Simulation summary

amorphous indium gallium zinc oxide with an atomic ratio of In:Ga:Zn = 1:2:1, Ga atom (neighbours O at 1.87, 1.88, 2.12 and 2.16 Å; H at 1.59 Å; nearest metal Zn at 3.00 Å; 1.59 Å from the defect) at an O vacancy holding one H (charge +1; as H on metal; the missing O was bonded to 1 In and 2 Ga; nearest metals Ga at 1.8 Å, In at 2.3 Å, Zn at 2.8 Å, Zn at 2.8 Å and Zn at 3.1 Å) by r2SCAN (remark: such values missed their lab check; a learned potential made the glass) → quadrupole coupling C_Q of ⁷¹Ga 30.0 MHz, field-gradient asymmetry η 0.50
fluorinated bixbyite In₂O₃(111) with 3.4 bridging F per nm², recoil ejection of O from the surface, 7.707 eV recoil of an O lying 0.63 Å below the topmost atom (3 O-In bonds to the surface) at 25° to the outward normal, random open azimuth, 1.78 nm² supercell, 0 K, one trajectory by r²SCAN molecular dynamics → magnetic moment within the O's atomic spheres (at 6.69 fs) 0.00 μB, magnetic moment within the O's atomic spheres (at 13.16 fs) 0.00 μB, magnetic moment within the O's atomic spheres (at 21.05 fs) 0.69 μB, magnetic moment within the O's atomic spheres (at 32.16 fs) 1.17 μB, magnetic moment within the O's atomic spheres (at 47.5 fs) 1.32 μB, magnetic moment within the O's atomic spheres (at 67.94 fs) 1.44 μB
Zr on Si's site near the interface of Hf0.5Zr0.5O2/SiO2 on Si(001), 2.5 Å into the amorphous SiO2 from interface 4, the lower (001) face of Si against SiO2, at a site bonded to 4 O by HISS (remark: one site in one model; shallow levels aren't counted) → stable charge across the gap of Si 0.00 e
amorphous Ga-Zn oxide (Ga:Zn = 1:1), O atom (neighbours Ga at 1.81 Å (which has 4 O), Ga at 1.83 Å (4 O), Zn at 2.04 Å (4 O); 2.28 Å from the defect) at an O vacancy (charge +2; the missing O was bonded to 1 Ga and 3 Zn; nearest metals Zn at 2.0 Å, Zn at 2.3 Å, Zn at 2.5 Å, Ga at 3.2 Å and Ga at 3.2 Å) by r²SCAN with a full core hole (remark: such values missed their lab check; a learned potential made the glass; includes a lasting rearrangement of the glass) → shift of the onset of the O K-edge absorption (relative to the same atom without the defect) 0.59 eV, shift of the centroid of the O K-edge absorption (relative to the same atom without the defect) 0.59 eV